First-principles data

Calculations on a slab model of the tetragonal HfO2 (112) surface (P42/nmc, free-standing, 8 cation layers) (indexed on a 3.6 × 3.6 × 5.2 Å cell, with 1 × (O added as a peroxide) on each face per 36 Å² cell) with r²SCAN+rVV10 (remark: not checked against measurements) yield a surface energy per unit area (mean of both faces, relative to the crystal and free O2 at 0 K) of 1.8 J/m2, a formation energy relative to monoclinic P21/c bulk and gas-phase O2 at 0 K of 632.6 meV per cation, an E_rel of the parent crystal (reference: bulk monoclinic P21/c) of 127.8 meV per cation, an oxygen adsorption energy E_ads per adatom in the peroxo configuration, with respect to the clean film and O2 (exothermic if negative) of -0.699 eV, a vacuum-level difference ΔE_vac between the two sides (absolute value) of 1.06 eV and a Δ(E_vac − E_VBM) relative to the bare film (bulk VBM, mean of the two faces) of 1.82 eV.

With one-shot HSE06 on r²SCAN+rVV10 orbitals and geometries, we obtain for an isolated slab with 8 metal-atom layers built from bulk P21/c Hf0.5Zr0.5O2 in the (-101) orientation (Hf and Zr in alternate planes, with 1 × (O added as a peroxide) on each face per 35 Å² cell) (remark: not checked against measurements) a surface energy per unit area (mean of both faces, relative to the crystal and free O2 at 0 K) of 1.5 J/m2, a formation energy relative to monoclinic P21/c bulk and gas-phase O2 at 0 K of 406.9 meV per cation, an oxygen adsorption energy E_ads per adatom in the peroxo configuration, with respect to the clean film and O2 (exothermic if negative) of 0.163 eV and a Δ(E_vac − E_VBM) relative to the bare film (bulk VBM, mean of the two faces) of 0.99 eV.